DFT results

the reaction CH3O* → HCHO* + H* on Rh(111)
functional: rev-vdW-DF2
remark: not checked against measurements
reaction energy at infinite separation of the adsorbed species: -0.15 eV

Ta₂N (#162), V_Ta–H complex, H next to 3 Ta and 1 N, including the vacancy's formation, H taken from H2 gas, removed Ta referred to the pure element
functional: PBEsol on rescaled r²SCAN geometries
remark: not checked against measurements
solution energy without ZPE correction: 2.18 eV
E_sol incl. r2SCAN ZPE: 2.26 eV

amorphous In-Ga-Zn oxide (In:Ga:Zn = 1:3:6), Zn atom (bonded to 4 O; 3.68 Å from the defect) (the higher in coupling of 2 such) at an O vacancy holding one H (charge -1; as H on metal; the missing O was bonded to 1 Ga and 3 Zn; nearest metals Zn at 1.4 Å, Zn at 1.4 Å, Zn at 1.6 Å, Zn at 3.4 Å and Zn at 3.4 Å)
functional: HSE06 on r²SCAN geometries
remark: such values missed their lab check; a learned potential made the glass; metals trap two of the electrons, and in HSE06 such forms are almost never as stable as charge +1
⁶⁷Zn NQCC (C_Q): 33.6 MHz

Al (#225), decohesion at a (111) layer of copper atoms substituting for aluminum, 3.63 Cu per nm² or 1 per 4 primitive cells of the plane, neutral cell, cut between atomic planes 2.30 Å apart
functional: DFT-r2SCAN
remark: not checked against measurements
relaxed cleavage energy (sum over both faces): 1.925 J/m²

S-site Ag in free-standing 2H-WS₂ single layer
functional: dielectric-dependent range-separated hybrid r²SCAN
q at EF = E_VBM + Eg/2: 0.00 e
highest accessible stable charge state q: 1 e
minimum stable charge state: -1 e

Ag (#225), Re substituting for Ag at the unstable stacking fault for 1/6[112̄] slip on (111)
functional: DFT-r2SCAN
magnetic moment of Re at the site nearest the fault plane: 2.31 Bohr magnetons
μ(Re) far from the fault: 2.17 Bohr magnetons

amorphous indium gallium zinc oxide with an atomic ratio of In:Ga:Zn = 3:1:2, O atom (bonded to 2 In and 1 Zn; 3.14 Å from the defect) at an O vacancy holding one H (charge +1; as H on metal; the missing O was bonded to 2 In, 1 Ga and 1 Zn; nearest metals In at 2.0 Å, In at 2.2 Å, Ga at 2.3 Å, Zn at 2.9 Å and Ga at 3.3 Å)
functional: HSE06 on r²SCAN geometries
remark: such values missed their lab check; a learned potential made the glass
¹⁷O NMR quadrupolar coupling parameter C_Q: 4.41 MHz

gas-phase negative-ion formation process MgBr + e⁻ → Br⁻ + Mg
functional: CCSD(T)//ωB97X-D3(BJ)
remark: not checked against measurements
thermodynamic energy threshold E_thr at 0 K: -0.67 eV

a free-standing (011) film of 8 cation layers cut from polar orthorhombic (Pca21) Hf0.5Zr0.5O2, polar axis c, Hf and Zr in alternate planes, at -3% biaxial strain, with 1 × (OH⁻ added on the positive face and H⁺ added on the negative face) per 35 Å² cell
functional: r²SCAN+rVV10
remark: not checked against measurements
bond length averaged over cation layer 1 counting inward from the face toward which the polarization points: 2.069 Å
bond length averaged over cation layer 2 counting inward from the face toward which the polarization points: 2.103 Å
bond length averaged over cation layer 3 counting inward from the face toward which the polarization points: 2.124 Å
bond length averaged over cation layer 4 counting inward from the face toward which the polarization points: 2.119 Å
bond length averaged over cation layer 5 counting inward from the face toward which the polarization points: 2.121 Å
bond length averaged over cation layer 6 counting inward from the face toward which the polarization points: 2.119 Å

amorphous In-Zn oxide (In:Zn = 1:3), O atom (bonded to 2 In and 2 Zn at 1.90 to 2.18 Å), defect-free, quenched sample 3
functional: DFT-r2SCAN
remark: such values missed their lab check; a learned potential made the glass; the sign means little, as η is near 1
¹⁷O NMR quadrupolar coupling parameter C_Q: 1.97 MHz
electric-field-gradient (EFG) asymmetry η: 0.97

Cr–Cr pair (neutral atoms, isolated), lowest electronic state found, head-on collision, by centre-of-mass energy
functional: scalar-relativistic ωB97M-V
remark: not checked against measurements
minimum approach distance at an energy of 1000 eV: 0.507 Å
minimum approach distance at an energy of 3000 eV: 0.3416 Å

the gas-phase oxidative addition Mo(CO)5 + SiH2Cl2 → Mo(SiH2Cl)Cl(CO)5
functional: PW6B95-D3(BJ)//ωB97X-D3(BJ)
remark: the same calculation in ωB97M-V missed its lab check on activation energies
activation enthalpy ΔH‡ at 298 K for the singlet pathway from isolated reactants: 7.9 kJ/mol

Si-Si scission by F⁻(aq) (Si model cluster: Si(SiH₃)(OH)₂-SiH₃), 3 further explicit waters, etchant at 1 mol/L, associative path
functional: ωB97M-V/SMD//B3LYP-D4
remark: this method missed its lab check
in vacuo electronic energy contribution to the free energy of activation at 25 °C: -89.1 kJ/mol
implicit-solvent correction to the activation free energy at 25 °C: 62.4 kJ/mol
ZPE contribution to ΔG‡ at 25 °C: 9.7 kJ/mol
ΔH‡_thermal (25 °C, excl. ZPE): -3.6 kJ/mol
ΔG‡ − ΔH‡ at 25 °C (entropic term, −TΔS‡): 63.0 kJ/mol

amorphous indium gallium zinc oxide with an atomic ratio of In:Ga:Zn = 2:1:1, O atom (bonded to 2 In and 1 Ga; 3.17 Å from the defect) at interstitial H (charge -1; as H on metal; nearest metals In at 1.8 Å, In at 1.9 Å, Ga at 2.8 Å, In at 3.4 Å and Ga at 3.5 Å)
functional: DFT-r2SCAN
remark: such values missed their lab check; a learned potential made the glass; usually not the lowest form at this charge
¹⁷O NMR quadrupolar coupling parameter C_Q: -3.74 MHz
electric-field-gradient (EFG) asymmetry η: 0.80

SiC (P63mc), P on Si's site at the single Shockley stacking fault (3,1) on (0001), 4H polytype, Zhdanov numbers counted towards the Si face, charge +1
functional: HSE06 on r²SCAN geometries (VASP)
remark: not checked against measurements; uncertain by about 0.005 eV from the potential step across the fault
energy change on moving the guest from a bulk cubic site on its lower-energy side of the polar fault to the site nearest the fault plane (negative if bound): 0.040 eV
energy change on moving the guest from a bulk cubic site on its lower-energy side of the polar fault to the lowest-energy site near the fault (negative if bound): -0.001 eV

gaseous Zr(OMe)2, name: dimethoxozirconium
functional: PBE0-D3(BJ)//ωB97X-D3(BJ)
remark: not checked against measurements
E(neutral) − E(anion) at the anion's equilibrium geometry: 0.56 eV